| Formula | Space group | System | Functional | Remark | Result | measured |
|---|---|---|---|---|---|---|
| WSSe | - | sheet, under -1% of biaxial strain in its plane | HSE06@PBE | - | computed largest energy gap near the Fermi level 2.316 eV; computed energy separation between the highest filled and lowest empty states 2.316 eV | - |
| rutile VO2 | P42/mnm | (100) surface, 11.3 Å film | revPBE | - | work function Φ 5.57 eV | VO2 (P21/c): work function = 4.81 eV |
| CoPtNi | - | (001) film, about 13 Å thick ({0001} on the underlying hexagonal axes) | PW91 | - | magnetic moment per atom 0.98 μB per atom | - |
| HfZrSn4S8Se4 | P1 | - | PBE+D3(BJ) | - | computed largest energy gap near the Fermi level 0.527 eV; computed energy separation between the highest filled and lowest empty states 0.527 eV | - |
| rutile germanium(IV) oxide (100) surface | - | 8.9 Å slab | DFT-PBEsol | - | mean nearest-neighbour (NN) spacing 1.863 Å; film thickness (nucleus to nucleus) 8.625 Å; minimum atomic pair distance r_min 1.833 Å | - |
| Ti₂CSn MAX phase | - | Tiᵢ[0], 32-atom host supercell | DFT-PBE | - | largest displacement magnitude among host-lattice atoms 0.345 Å | - |
| ThBiSe | P4/nmm | Y_{Th}, substitution level 1/8 | DFT (r2SCAN) | doubtful | substitution energy -0.59 eV | - |
| NaLiC₂ | Imm2 | - | HSEsol | - | computed E_g 4.68 eV | - |
| antifluorite dilithium selenide | - | Vac_{Se}[0], 48-atom simulation cell, Se-rich chemical potentials | DFT (LDA) | doubtful: it includes the strain energy of another functional's geometry | energy of formation 4.82 eV | - |
| TiRuO₄ | P-42₁m | Vac_{Ru}[0], 24-atom host supercell, chemical potentials taken from the elemental phases | DFT (LDA) | doubtful: it includes the strain energy of another functional's geometry | energy of formation 4.79 eV | - |
| FeCo₂Ni₂ | C2/m | - | DFT-PBE | - | DOS near E_F (about ±0.2 eV) 1.013 states/eV per atom; spin polarization around the Fermi energy -70.03 %; maximum spin magnetic moment on a single atom 2.605 Bohr magnetons | - |
| VNiSi | F-43m | neutral Ni interstitial, 24-atom cell | DFT-PBEsol | - | net spin magnetic moment per cell 6.166 Bohr magnetons; maximum spin magnetic moment on a single atom 0.747 Bohr magnetons | - |